Simulation summary

When rhombohedral potassium barium bismuth oxide K₄Ba₃Bi₇O₂₁ (space group R-3m) is calculated with r2SCAN+rVV10, the B0 is 126 GPa.

We ran GGA-PBEsol on cubic titanium rhodium tin oxide Ti₃Rh₂SnO (space group Fd-3m) and found that its B0 is 195 GPa.